Simulation summary

- reduced-density amorphous InGaZnO4 (ρ = 5.53 g cm⁻³), Ga atom (bonded to 4 O; 3.94 Å from the defect) at an O vacancy holding one H (charge +1; as H on metal; the missing O was bonded to 2 In and 1 Zn; nearest metals In at 2.1 Å, In at 2.1 Å, Zn at 2.7 Å, Zn at 3.6 Å and Zn at 3.6 Å): HSE06 on r2SCAN geometries (remark: such values missed their lab check; a learned potential made the glass) C_Q(⁷¹Ga) -25.1 MHz